HSE06 gives tetragonal Cd4 Se1 Te4 Zn1 in #119 (under biaxial strain of -2.25% in the (001) plane, other dimensions fixed) (remark: without LO-TO splitting) a highest-frequency Γ mode without LO–TO splitting of 195 cm⁻¹. r2SCAN gives tetragonal Al2 Ga1 In1 Sb4 in #115 (at a pressure of 1 GPa) (remark: without LO-TO splitting) a highest-frequency Γ mode without LO–TO splitting of 336 cm⁻¹. r2SCAN predicts that monoclinic Au1 Pd4 Sn1 in #12 (-0.75% strain applied along the [001] axis) (remark: without LO-TO splitting) has a highest-frequency Γ mode without LO–TO splitting of 195 cm⁻¹. PBEsol gives tetragonal K2 Li2 S1 Se1 in #99 (remark: without LO-TO splitting) a highest-frequency Γ mode without LO–TO splitting of 392 cm⁻¹. r2SCAN predicts that cubic Ba2 Ga1 Nb1 O6 in #225 (under biaxial strain of -1.5% in the (111) plane) (remark: without LO-TO splitting) has a highest-frequency Γ mode without LO–TO splitting of 793 cm⁻¹. MACE-MPA-0 (machine-learned potential) gives tetragonal Na2 O4 Si1 Sr1 in #121 (remark: without LO-TO splitting) a highest-frequency Γ mode without LO–TO splitting of 821 cm⁻¹. r2SCAN gives tetragonal Au1 Ga2 La1 Zn1 in #119 (remark: without LO-TO splitting) a highest-frequency Γ mode without LO–TO splitting of 219 cm⁻¹. PBEsol gives Zr3Pt4Sb4 in I-42m (remark: without LO-TO splitting) a highest-frequency Γ mode without LO–TO splitting of 233 cm⁻¹.